- HCOOH* dissociation to COOH* and H* on Ir(111) with 1.9 preadsorbed methylcyclopentadienyl groups per nm², 1.61 nm² cell: rev-vdW-DF2 (remark: not checked against measurements) ΔE of reaction with adsorbates at infinite separation -0.81 eV